r2SCAN on HSE06 geometries gives lanthanum substituting for zirconium (LaZr) in monoclinic ZrO2 (P21/c) (charge 0, spin 1/2, about C1 symmetry, nucleus: Zr with 7 O at 2.06 to 2.26 Å, 6.83 Å from the atom with the most spin) (remark: a lower, rearranged state exists) an e²qQ/h (⁹¹Zr) of -22.0 MHz and a N↑ − N↓ in the atom's Voronoi cell of 0.000 electrons.